Computed values

1. m-ZrO$_2$($\bar{1}$11), clean surface, etch step CH3Cl(g) → CH3 (on 1 O) + Cl (on 1 Zr) (CH3Cl breaking its C-Cl bond), 1.33 nm² cell: transition-state theory on HSE06-D3(BJ)//r2SCAN+rVV10 (remark: not checked against measurements) base-10 logarithm of the forward rate per unoccupied site in s⁻¹, from the gas at 1 Torr, 250 °C -6.0, base-10 logarithm of the forward rate per unoccupied site in s⁻¹, from the gas at 1 Torr, 600 °C -2.7, common logarithm of the elementary-step rate constant in s⁻¹ at 25 °C, referenced to the adsorbed state -13.0, common logarithm of the elementary-step rate constant in s⁻¹ at 250 °C, referenced to the adsorbed state -2.0, common logarithm of the elementary-step rate constant in s⁻¹ at 600 °C, referenced to the adsorbed state 3.9
2. α-AlF$_3$(11$\bar{2}$0) slab, ligand transfer F* + HCl → Cl* + HF, which hands Cl to a top Al atom (originally bonded to 5 F), 1.39 nm² cell: transition-state theory on rev-vdW-DF2//r2SCAN+rVV10 (remark: r2SCAN+rVV10 missed its lab check on barriers; a lower path may exist; the products lie above the transition state) base-10 logarithm of the forward rate per unoccupied site in s⁻¹, from the gas at 1 Torr, 250 °C 4.7, base-10 logarithm of the forward rate per unoccupied site in s⁻¹, from the gas at 1 Torr, 350 °C 4.3, common logarithm of the elementary-step rate constant in s⁻¹ at 150 °C, referenced to the adsorbed state 8.1, common logarithm of the elementary-step rate constant in s⁻¹ at 250 °C, referenced to the adsorbed state 9.1, common logarithm of the elementary-step rate constant in s⁻¹ at 350 °C, referenced to the adsorbed state 9.7
3. H-passivated Si(001)-2×1, reaction GeCl2(g) + H* → GeHCl2* (insertion in a surface bond) at a surface Ge atom next to Si, 2.36 nm² cell: transition-state theory on HSE06-D3(BJ)//r2SCAN+rVV10 (remark: not checked against measurements) log10 of the gas-surface reaction rate per available site (s⁻¹) at a reactant partial pressure of 1 Torr and 400 °C -2.6, log10 of the gas-surface reaction rate per available site (s⁻¹) at a reactant partial pressure of 1 Torr and 600 °C -1.7, log10 of the gas-surface reaction rate per available site (s⁻¹) at a reactant partial pressure of 1 Torr and 800 °C -1.1, log10 of the gas-surface reaction rate per available site (s⁻¹) at a reactant partial pressure of 1 Torr and 1000 °C -0.6, decadic logarithm of the unimolecular rate constant (s⁻¹) for reaction of the adsorbed complex at 400 °C 3.4, decadic logarithm of the unimolecular rate constant (s⁻¹) for reaction of the adsorbed complex at 600 °C 5.4
4. hydroxylated rutile SnO2(110), with 4.7 terminal OH and 4.7 bridging OH per nm², reaction O-GaMe2* + H2O → O-GaMe(OH)* + CH4 (co-reactant's ligand exchange; following O-H* + GaMe3 → O-GaMe2* + CH4; the grafted Ga is bonded to one O and one OH of the surface), 1.29 nm² cell: transition-state theory on ωB97M-V//r2SCAN+rVV10 (remark: r2SCAN+rVV10 missed its lab check on barriers; sensitive to the slab's thickness) log10 of the rate in s⁻¹ per unoccupied site for gas-phase reactant at 1 Torr crossing the barrier at 100 °C -6.2, log10 of the rate in s⁻¹ per unoccupied site for gas-phase reactant at 1 Torr crossing the barrier at 200 °C -4.3, log10 of the rate in s⁻¹ per unoccupied site for gas-phase reactant at 1 Torr crossing the barrier at 300 °C -3.1, log10 of the rate in s⁻¹ per unoccupied site for gas-phase reactant at 1 Torr crossing the barrier at 400 °C -2.1, log k (base 10, s⁻¹) referenced to the adsorbed state, T = 100 °C -4.6, log k (base 10, s⁻¹) referenced to the adsorbed state, T = 200 °C -0.8
5. (101) surface of α-cristobalite SiO$_2$ with a single-silanol density of 4.9 nm⁻², etch step (*O)3SiCl + H2O(g) → (*O)2SiCl(OH) + *OH (H2O breaking the Si-O back bond), 1.63 nm² cell: transition-state theory on HSE06-D3(BJ)//r2SCAN+rVV10 with a CCSD(T) cluster correction (remark: r2SCAN+rVV10 missed its lab check on barriers; a higher saddle may lie on the way) log10 of the forward rate per vacant site (s⁻¹) from the gas at a reactant partial pressure of 1 Torr and 25 °C -20.1, log10 of the forward rate per vacant site (s⁻¹) from the gas at a reactant partial pressure of 1 Torr and 250 °C -10.6, log10 of the forward rate per vacant site (s⁻¹) from the gas at a reactant partial pressure of 1 Torr and 600 °C -5.5, decadic logarithm of the barrier-crossing rate constant in s⁻¹ from the adsorbed state at 25 °C -19.1, decadic logarithm of the barrier-crossing rate constant in s⁻¹ from the adsorbed state at 250 °C -5.8, decadic logarithm of the barrier-crossing rate constant in s⁻¹ from the adsorbed state at 600 °C 1.3
6. Si(100)-(2×1):H with one H per dimer atom, etch step (*Si)2(*SiH)SiF + HF(g) → (*Si)(*SiH)SiF2 + *SiH (HF breaking the Si-Si back bond; doped with As; As in place of a subsurface Si, two bonds from the site), 1.18 nm² cell: transition-state theory on HSE06-D3(BJ)//r2SCAN+rVV10 (remark: r2SCAN+rVV10 missed its lab check on barriers; a lower path may exist; a state is metallic, and so sensitive to the k-mesh; for very heavy doping, and the dopant's effect is uncertain by about 0.1 eV; its electronic state is in doubt) log10 of the forward rate per vacant site (s⁻¹) from the gas at a reactant partial pressure of 1 Torr and 25 °C -19.7, log10 of the forward rate per vacant site (s⁻¹) from the gas at a reactant partial pressure of 1 Torr and 250 °C -9.8, log10 of the forward rate per vacant site (s⁻¹) from the gas at a reactant partial pressure of 1 Torr and 600 °C -4.5, decadic logarithm of the barrier-crossing rate constant in s⁻¹ from the adsorbed state at 25 °C -15.1, decadic logarithm of the barrier-crossing rate constant in s⁻¹ from the adsorbed state at 250 °C -3.4, decadic logarithm of the barrier-crossing rate constant in s⁻¹ from the adsorbed state at 600 °C 2.9
7. β-Si$_3$N$_4$(0001) (OH: 6.0 nm⁻², NH: 6.0 nm⁻²), etch step (*N)SiF3 + H2O(g) → *NH + SiF3(OH)(g) (H2O breaking the last Si-N back bond; once the site has reacted with 2 HF), 1.50 nm² cell: transition-state theory on rev-vdW-DF2//r2SCAN+rVV10 (remark: r2SCAN+rVV10 missed its lab check on barriers; the surface is metastable, as it has a lower form) log10 of the forward rate per vacant site (s⁻¹) from the gas at a reactant partial pressure of 1 Torr and 25 °C -12.4, log10 of the forward rate per vacant site (s⁻¹) from the gas at a reactant partial pressure of 1 Torr and 250 °C -6.5, log10 of the forward rate per vacant site (s⁻¹) from the gas at a reactant partial pressure of 1 Torr and 600 °C -3.2, decadic logarithm of the barrier-crossing rate constant in s⁻¹ from the adsorbed state at 25 °C -10.6, decadic logarithm of the barrier-crossing rate constant in s⁻¹ from the adsorbed state at 250 °C -1.0, decadic logarithm of the barrier-crossing rate constant in s⁻¹ from the adsorbed state at 600 °C 4.0
8. bare (10$\bar{1}$0)-oriented GaN substrate, etch step CHF3(g) → CF2 (near the surface, with no covalent bond to it) + F (on 1 Ga) + H (on 1 N) (CHF3 breaking its C-F bond), 0.99 nm² cell: transition-state theory on r2SCAN+rVV10 (remark: not checked against measurements) log10 of the forward rate per vacant site (s⁻¹) from the gas at a reactant partial pressure of 1 Torr and 25 °C 2.5, log10 of the forward rate per vacant site (s⁻¹) from the gas at a reactant partial pressure of 1 Torr and 250 °C 2.4, log10 of the forward rate per vacant site (s⁻¹) from the gas at a reactant partial pressure of 1 Torr and 600 °C 2.6, decadic logarithm of the barrier-crossing rate constant in s⁻¹ from the adsorbed state at 25 °C 3.9, decadic logarithm of the barrier-crossing rate constant in s⁻¹ from the adsorbed state at 250 °C 7.8, decadic logarithm of the barrier-crossing rate constant in s⁻¹ from the adsorbed state at 600 °C 9.9
9. H-precovered 4H-SiC(0001) surface with bilayer steps, bare only where the reaction needs open sites, reaction SiH4(g) → SiH3* + H* (dissociative adsorption; SiH3 goes to the C atom and H to the Si atom) at an atom of a step's edge and a top atom bonded to it (bare C and bare Si), 2.62 nm² cell: transition-state theory on ωB97M-V//r2SCAN+rVV10 (remark: r2SCAN+rVV10 missed its lab check on barriers) log10 of the rate in s⁻¹ per unoccupied site for gas-phase reactant at 1 Torr crossing the barrier at 1100 °C 3.2, log10 of the rate in s⁻¹ per unoccupied site for gas-phase reactant at 1 Torr crossing the barrier at 1350 °C 3.2, log10 of the rate in s⁻¹ per unoccupied site for gas-phase reactant at 1 Torr crossing the barrier at 1600 °C 3.2, log k (base 10, s⁻¹) referenced to the adsorbed state, T = 1100 °C 10.7, log k (base 10, s⁻¹) referenced to the adsorbed state, T = 1350 °C 10.8
10. InP(001)-(2×2), H-covered, reaction Ga(CH3)3(g) + H* → Ga(CH3)2* + CH4(g) (exchange with a surface group; the molecule's C atom bonds to the surface group's H atom, and the rest of the molecule stays on the surface) at a surface P atom, one H on each dimer, 1.39 nm² cell: transition-state theory on HSE06-D3(BJ)//r2SCAN+rVV10 (remark: not checked against measurements) log10 of the rate in s⁻¹ per unoccupied site for gas-phase reactant at 1 Torr crossing the barrier at 400 °C 0.9, log10 of the rate in s⁻¹ per unoccupied site for gas-phase reactant at 1 Torr crossing the barrier at 550 °C 0.8, log10 of the rate in s⁻¹ per unoccupied site for gas-phase reactant at 1 Torr crossing the barrier at 700 °C 0.8, log k (base 10, s⁻¹) referenced to the adsorbed state, T = 400 °C 5.5, log k (base 10, s⁻¹) referenced to the adsorbed state, T = 550 °C 6.8, log k (base 10, s⁻¹) referenced to the adsorbed state, T = 700 °C 7.7
11. clean Si$_{0.25}$Ge$_{0.75}$(001)-(2×1) surface, pseudomorphically strained to Si (−3.0% strain), reaction SiH2Cl2(g) → SiHCl2* + H* (dissociative adsorption) at the two atoms of one dimer (bare Si and bare Si), 2.36 nm² cell: transition-state theory on HSE06-D3(BJ)//r2SCAN+rVV10 (remark: r2SCAN+rVV10 missed its lab check on barriers; one random arrangement of the alloy) log10 of the rate in s⁻¹ per unoccupied site for gas-phase reactant at 1 Torr crossing the barrier at 300 °C 3.5, log10 of the rate in s⁻¹ per unoccupied site for gas-phase reactant at 1 Torr crossing the barrier at 400 °C 3.2, log10 of the rate in s⁻¹ per unoccupied site for gas-phase reactant at 1 Torr crossing the barrier at 500 °C 3.0, log k (base 10, s⁻¹) referenced to the adsorbed state, T = 300 °C 10.3, log k (base 10, s⁻¹) referenced to the adsorbed state, T = 400 °C 10.6, log k (base 10, s⁻¹) referenced to the adsorbed state, T = 500 °C 10.7
12. fluorinated α-Al$_2$O$_3$(0001) with 15.3 F/nm², ligand transfer F* + AlCl3 → Cl* + AlFCl2, which hands Cl to a top Al atom (originally bonded to 3 O and 3 F), 1.37 nm² cell: transition-state theory on r2SCAN+rVV10 (remark: this method missed its lab check on barriers; a surface atom is also pulled from its site; the products lie above the transition state) base-10 logarithm of the forward rate per unoccupied site in s⁻¹, from the gas at 1 Torr, 150 °C -13.6, base-10 logarithm of the forward rate per unoccupied site in s⁻¹, from the gas at 1 Torr, 250 °C -10.7, base-10 logarithm of the forward rate per unoccupied site in s⁻¹, from the gas at 1 Torr, 350 °C -8.7, common logarithm of the elementary-step rate constant in s⁻¹ at 150 °C, referenced to the adsorbed state -6.5, common logarithm of the elementary-step rate constant in s⁻¹ at 250 °C, referenced to the adsorbed state -2.9, common logarithm of the elementary-step rate constant in s⁻¹ at 350 °C, referenced to the adsorbed state -0.5
13. bare Pt(111), reaction MoO2Cl2 → MoOCl2* + O* (dissociative adsorption), 1.07 nm² cell: transition-state theory on r2SCAN+rVV10 (remark: this method missed its lab check on barriers; its electronic state is in doubt; other bonds change too) log10 of the rate in s⁻¹ per unoccupied site for gas-phase reactant at 1 Torr crossing the barrier at 300 °C 3.9, log10 of the rate in s⁻¹ per unoccupied site for gas-phase reactant at 1 Torr crossing the barrier at 400 °C 3.4
14. monolayer WS2, etch step Cl2(g) → Cl (held as an anion, near the surface but with no covalent bond to it) + Cl (on 1 S) (Cl2 breaking its Cl-Cl bond), 1.39 nm² cell: transition-state theory on rev-vdW-DF2//r2SCAN+rVV10 (remark: not checked against measurements) base-10 logarithm of the forward rate per unoccupied site in s⁻¹, from the gas at 1 Torr, 25 °C -16.5, base-10 logarithm of the forward rate per unoccupied site in s⁻¹, from the gas at 1 Torr, 250 °C -8.3, base-10 logarithm of the forward rate per unoccupied site in s⁻¹, from the gas at 1 Torr, 600 °C -3.8, common logarithm of the elementary-step rate constant in s⁻¹ at 25 °C, referenced to the adsorbed state -10.6, common logarithm of the elementary-step rate constant in s⁻¹ at 250 °C, referenced to the adsorbed state -0.8, common logarithm of the elementary-step rate constant in s⁻¹ at 600 °C, referenced to the adsorbed state 4.4
15. chlorine-covered silicon (001)-2×1 surface with a single subsurface phosphorus atom immediately under the reacting site, reaction SiCl2(g) + Cl* → SiCl3* (insertion in a surface bond) at a surface Si atom, 2.36 nm² cell: transition-state theory on rev-vdW-DF2//r2SCAN+rVV10 (remark: not checked against measurements) log10 of the rate in s⁻¹ per unoccupied site for gas-phase reactant at 1 Torr crossing the barrier at 400 °C 0.9, log10 of the rate in s⁻¹ per unoccupied site for gas-phase reactant at 1 Torr crossing the barrier at 600 °C 1.0, log10 of the rate in s⁻¹ per unoccupied site for gas-phase reactant at 1 Torr crossing the barrier at 800 °C 1.1, log10 of the rate in s⁻¹ per unoccupied site for gas-phase reactant at 1 Torr crossing the barrier at 1000 °C 1.2, log10 k$_{IS}$→TS (k in s⁻¹, IS = start of the path) at 400 °C 10.0, log10 k$_{IS}$→TS (k in s⁻¹, IS = start of the path) at 600 °C 10.3
16. hydroxylated (001) surface of anatase TiO$_2$, bearing 4.7 terminal OH groups per square nanometre, reaction (O)2TiCl2* + H2O → (O)2TiCl(OH)* + HCl (co-reactant's ligand exchange; following O-H* + TiCl4 → O-TiCl3* + HCl and then O-H* + O-TiCl3* → (O)2TiCl2* + HCl; the grafted Ti is bonded to two O of the surface), 1.28 nm² cell: transition-state theory on ωB97M-V//r2SCAN+rVV10 (remark: r2SCAN+rVV10 missed its lab check on barriers; the products lie above the transition state) log10 of the rate in s⁻¹ per unoccupied site for gas-phase reactant at 1 Torr crossing the barrier at 100 °C 0.4, log10 of the rate in s⁻¹ per unoccupied site for gas-phase reactant at 1 Torr crossing the barrier at 200 °C 0.5, log10 of the rate in s⁻¹ per unoccupied site for gas-phase reactant at 1 Torr crossing the barrier at 300 °C 0.6, log10 of the rate in s⁻¹ per unoccupied site for gas-phase reactant at 1 Torr crossing the barrier at 400 °C 0.7, log k (base 10, s⁻¹) referenced to the adsorbed state, T = 100 °C 4.2, log k (base 10, s⁻¹) referenced to the adsorbed state, T = 200 °C 6.0